First-principles data

At the HSE06 level, Sc on Ga's site next to a vacancy of Ga in wurtzite GaN (P63mc) (charge 0, spin 3/2, about Cs symmetry, nucleus: N with 3 Ga at 1.92 to 1.94 Å, with the most spin, mean of 2 alike) shows a local p-channel spin population (PAW-sphere projection) of 0.525 electrons.
According to HSE06, As on Si's site next to Sn on Si's site in α-quartz SiO2 (P3221) (charge 0, spin 1/2, about C1 symmetry, nucleus: O with 1 Si at 1.62 Å and 1 As at 1.79 Å, 1.79 Å from the atom with the most spin) (remark: this charge is never the stable one) has a local p-channel spin population (PAW-sphere projection) of 0.156 electrons.
According to HSE06, a magnesium–carbon defect pair (Mg_Zr–C_O) in monoclinic zirconium(IV) oxide (charge 0, spin 1, on the O site with 3 Zr at a mean 2.09 Å, about C1 symmetry, nucleus: O with 3 Zr at 2.15 to 2.21 Å and 1 Mg at 2.27 Å, 2.7 Å from the atom with the most spin) has a local p-channel spin population (PAW-sphere projection) of 0.022 electrons.
At the HSE06 level, a magnesium–carbon defect pair (Mg_Hf–C_O) in ordered Hf0.5Zr0.5O2 (Pc) (polar orthorhombic phase, Hf and Zr in alternate (001) planes, charge -1, spin 1/2, on the O site with 2 Hf and 1 Zr at a mean 2.11 Å, about C1 symmetry, nucleus: O with 1 C at 1.40 Å, 1 Mg at 2.01 Å and 1 Zr at 2.14 Å, 1.4 Å from the atom with the most spin) shows a local p-channel spin population (PAW-sphere projection) of 0.088 electrons.
According to HSE06, a nitrogen–gallium defect pair (N_O–Ga_Mg) in magnesium monoxide (charge -1, spin 1/2, about C4v symmetry, nucleus: N with 1 Ga at 1.90 Å and 5 Mg at 2.08 to 2.10 Å, part of the defect, 1.9 Å from the atom with the most spin) (remark: this charge is never the stable one) has a local p-channel spin population (PAW-sphere projection) of 0.044 electrons.
According to HSE06, Ca on Al's site next to Ca on Al's site in wurtzite AlN (P63mc) (charge -1, spin 1/2, about Cs symmetry, nucleus: N with 2 Al at 1.84 Å and 2 Ca at 2.21 to 2.27 Å, with the most spin) has a local p-channel spin population (PAW-sphere projection) of 0.502 electrons.
At the HSE06 level, substitutional mercury on the indium site in c-diindium trioxide (charge 0, spin 1/2, on the In site with 6 O at a mean 2.19 Å, about C2 symmetry, nucleus: O with 1 Hg at 2.13 Å and 3 In at 2.19 to 2.23 Å, with the most spin, mean of 2 alike) shows a local p-channel spin population (PAW-sphere projection) of 0.189 electrons.
According to HSE06, an yttrium–yttrium defect pair (Y_Al–Y_Al) in α-aluminum(III) oxide (R-3c) (charge +1, spin 1/2, about C1 symmetry, nucleus: O with 3 Al at 1.88 to 2.01 Å and 1 Y at 2.51 Å, with the most spin) has a local p-channel spin population (PAW-sphere projection) of 0.506 electrons.
According to HSE06, a sulfur–carbon defect pair (S_O–C_O) in monoclinic hafnium(IV) oxide (P2_1/c) (charge -1, spin 1/2, on the O site with 4 Hf at a mean 2.20 Å and the O site with 3 Hf at a mean 2.08 Å, about C1 symmetry, nucleus: O with 4 Hf at 2.12 to 2.31 Å, 2.76 Å from the atom with the most spin) (remark: this charge is never the stable one) has a local p-channel spin population (PAW-sphere projection) of 0.009 electrons.
According to HSE06, a magnesium–carbon defect pair (Mg_B–C_B) in h-boron nitride (at the measured lattice, charge +1, spin 1/2, about C1 symmetry, nucleus: N with 3 B at 1.44 to 1.45 Å, 2.41 Å from the atom with the most spin) has a local p-channel spin population (PAW-sphere projection) of 0.028 electrons.
According to HSE06, S on O's site in β-Ga2O3 (C2/m) (charge +3, spin 1/2, on the O site with 3 Ga at a mean 1.91 Å, about C1 symmetry, nucleus: O with 3 Ga at 1.80 to 1.95 Å, 2.96 Å from the atom with the most spin) (remark: this charge is never the stable one) has a local p-channel spin population (PAW-sphere projection) of 0.029 electrons.
At the HSE06 level, an oxygen–nitrogen defect pair (O_i–N_Ge) in germanium (at the measured lattice, charge 0, spin 1/2, about C1 symmetry, nucleus: N with 3 Ge at 1.92 to 1.97 Å, part of the defect, 3.03 Å from the atom with the most spin) shows a local p-channel spin population (PAW-sphere projection) of 0.053 electrons.
According to HSE06, substitutional rhenium on the gallium site in indium gallium zinc oxide (P2/m) (Ga and Zn ordered in rows, charge +1, spin 3/2, about C1 symmetry, nucleus: O with 1 Ga at 1.87 Å, 1 Re at 1.99 Å and 1 Zn at 2.08 Å, 1.99 Å from the atom with the most spin) has a local p-channel spin population (PAW-sphere projection) of 0.070 electrons.
At the HSE06 level, a silicon–carbon defect pair (Si_N–C_N) in β-trisilicon tetranitride (charge +1, spin 1/2, on the N site with 3 Si at a mean 1.73 Å and the N site with 3 Si at a mean 1.73 Å, about C1 symmetry, nucleus: N with 3 Si at 1.69 to 1.75 Å, 3.04 Å from the atom with the most spin) (remark: this charge is never the stable one) shows a local p-channel spin population (PAW-sphere projection) of 0.064 electrons.
According to HSE06, a sulfur–oxygen defect pair (S_As–O_As) in gallium monoarsenide (charge +1, spin 1/2, about Cs symmetry, nucleus: O with 3 Ga at 2.01 Å, part of the defect, 3.01 Å from the atom with the most spin) (remark: this charge is never the stable one) has a local p-channel spin population (PAW-sphere projection) of 0.033 electrons.
At the HSE06 level, As on Ge's site next to a vacancy of O in rutile GeO2 (P42/mnm) (charge 0, spin 1/2, about Cs symmetry, nucleus: O with 2 Ge at 1.82 to 1.86 Å and 1 As at 1.99 Å, 4.59 Å from the atom with the most spin) (remark: this charge is never the stable one) shows a local p-channel spin population (PAW-sphere projection) of 0.032 electrons.
At the HSE06 level, Bi on Y's site in cubic Y2O3 (Ia-3) (charge -3, spin 1/2, on the Y site with 6 O at a mean 2.28 Å, about C1 symmetry, nucleus: O with 4 Y at 2.23 to 2.33 Å, 3.49 Å from the atom with the most spin) (remark: this charge is never the stable one) shows a local p-channel spin population (PAW-sphere projection) of 0.014 electrons.